First-principles data

| compound | space group | functional | result |
|---|---|---|---|
| Cu3(PO4)2·H2O | C2/c | r²SCAN | elastic constant (C46) -2.1 GPa |
| Sn2WO5 | P21/c | r²SCAN+rVV10 | elastic constant (C46) -0.2 GPa |
| HfMoB2 | Amm2 | r²SCAN | elastic constant (C11) 541 GPa; elastic constant (C12) 150 GPa; elastic constant (C13) 119 GPa; elastic constant (C22) 485 GPa; elastic constant (C23) 147 GPa; elastic constant (C33) 455 GPa |
| TiTa | P21/m | r²SCAN | elastic constant (C46) -8.4 GPa |
| NaAlSi3O8 | P-1 | r²SCAN | elastic constant (C24) -25.1 GPa; elastic constant (C25) -5.6 GPa; elastic constant (C26) 0.1 GPa; elastic constant (C34) -15.0 GPa; elastic constant (C35) -5.2 GPa; elastic constant (C36) 2.1 GPa |
| BPS4 | P222 | r²SCAN+rVV10 | elastic constant (C11) 101 GPa; elastic constant (C12) -1.0 GPa; elastic constant (C13) 10.5 GPa; elastic constant (C22) 101 GPa; elastic constant (C23) 10.4 GPa; elastic constant (C33) 14.6 GPa |
| HfNi2As | P63/mmc | r²SCAN | elastic constant (C11) 288 GPa; elastic constant (C12) 172 GPa; elastic constant (C13) 111 GPa; elastic constant (C33) 275 GPa; elastic constant (C44) 80.3 GPa |
| Na4ZrMo4O16 | I41/a | r²SCAN | elastic constant (C16) -7.2 GPa |